crystal; case; theory; remark; decadic logarithm of the molecular desorption rate constant in s⁻¹ at 250 °C; decadic logarithm of the molecular desorption rate constant in s⁻¹ at 400 °C
amorphous SiO₂ with 4.1 OH per 100 Å² of surface; "Si2Cl6 adsorbed on a full inhibitor layer of (dimethylamino)trimethylsilane (bound by SiMe3(NMe2) + H* → SiC3H9* + C2H7N; 2.8 per nm²), less one molecule per cell,, 1.45 nm² surface unit cell"; transition-state theory on HSE06-D3(BJ)//r2SCAN+rVV10; "not checked against measurements; one patch of a glass that a learned potential made; the slab has a lower form; with estimated vibrations"; 11.6; 12.8